| Formula | System | Method | Remark | Energy measured from the AbbA BcA stacking sequence [meV per unit cell] | vdW gap d_vdW (atomic plane to atomic plane) [Å] | out-of-plane potential difference (top minus bottom, in vacuum) [mV] | Rigid-layer shear mode frequency [1/cm] | ω_LBM (rigid layers) [1/cm] |
|---|---|---|---|---|---|---|---|---|
| parallel heterobilayer of SnS2 on GaS with AbbA CaB stacking | site letters run upward, cations lowercase and anions uppercase, layers constrained to equal in-plane lattice constants | DFT-LDA | not checked against measurements | 5.73 | 2.936 | -2.7 | 17.7 | 30.2 |